Crystal; Symmetry; Case; Method; Remark; Energy of substitution [eV]
Ni6CuIn5; P-6m2; Pd substituting for Ni, 1 in 18; r²SCAN; -; -0.47
MoWTa₂S₈; Imm2, no. 44; point defect Br_S (site 4 of 4), on 1 of 16 sublattice sites; r2SCAN+D3(BJ); -; 1.01
Zn₃Ta; P4/mmm, no. 123; point defect Al_Zn (next to 4 Ta and 8 Zn), on 1 of 24 sublattice sites; PBEsol; -; 0.14
Ga₅Co; I4/mcm, no. 140; point defect Al_Ga (2-fold site), on 1 of 20 sublattice sites; PBEsol; -; -0.19
BaRbBr₃; Pmmn, no. 59; point defect Cs_Rb, on 1 of 6 sublattice sites; LDA; doubtful: it includes the strain energy of another functional's geometry; -0.18
Pd₇Fe; Fm-3m, no. 225; point defect Ru_Fe, on 1 of 4 sublattice sites; r²SCAN; -; 1.27
BiSbAs₂; R3m, no. 160; point defect Sn_Sb, on 1 of 7 sublattice sites; vdW-DF2; -; -0.11
gamma2-Al₈Mn₅; -; point defect Li_Al (next to 7 Al and 5 Mn), on 1 of 16 sublattice sites; r2SCAN+rVV10; doubtful: it includes the strain energy of another functional's geometry; 0.55
C14 Os₂Yb; -; point defect Sr_Yb, on 1 of 12 sublattice sites; r²SCAN; -; 1.95
beta-lead dioxide; P4₂/mnm, no. 136; point defect Se_O, on 1 of 16 sublattice sites; r²SCAN; -; 2.77
Ga₂TeSe; P-6m2, no. 187; point defect Cl_Te, on 1 of 8 sublattice sites; PET-OMat-S+D3(BJ) (machine-learned potential); -; -0.72
cubic titanium carbide; -; point defect Si_C, on 1 of 27 sublattice sites; r2SCAN+D3(BJ)-ATM; -; 3.51
B1 gallium nitride; -; point defect Sb_Ga, on 1 of 27 sublattice sites; r²SCAN; doubtful; 3.51
Si₇C₃Ge₄; P1, no. 1; point defect Ga_Si (site 6 of 7), on 1 of 14 sublattice sites; PBEsol; -; -0.09
TaSi3C4; Amm2; Nb substituting for Ta, 1 in 4; r2SCAN+SOC; doubtful: it includes the strain energy of another functional's geometry; 0.15
CuCNS; P63mc; Se substituting for N, 1 in 8; r²SCAN; -; 3.07
Al₃GaB₂As₆; P3m1, no. 156; point defect Se_As (site 3 of 6), on 1 of 24 sublattice sites; r²SCAN; doubtful; 0.24
MoTaSe₂Te₂; P3m1, no. 156; point defect Sb_Te (site 1 of 4), on 1 of 12 sublattice sites; SevenNet-l3i5 (machine-learned potential); doubtful: it includes the strain energy of another functional's geometry; 0.49
VHf₂N₃; P-3m1, no. 164; point defect Ta_V, on 1 of 4 sublattice sites; MS-PBEl; doubtful: it includes the strain energy of another functional's geometry; 0.12
TaSn2; I4/mcm; Ga substituting for Sn, 1 in 16; HSE06; -; -0.07
Zn₄Mg₃Se₇; R3m, no. 160; point defect S_Se (site 7 of 7), on 1 of 21 sublattice sites; PBEsol; -; -0.47
Sn₂RhLa; R-3m, no. 166; point defect Co_Rh, on 1 of 8 sublattice sites; PBEsol; -; 1.15
Au₂CuTe₄; C2/m, no. 12; point defect Se_Te (7-fold site), on 1 of 16 sublattice sites; r²SCAN; doubtful: it includes the strain energy of another functional's geometry; -0.07
VNbGe₂Sb₂; P4mm, no. 99; point defect Ti_Nb, on 1 of 4 sublattice sites; LDA; doubtful: it includes the strain energy of another functional's geometry; -0.40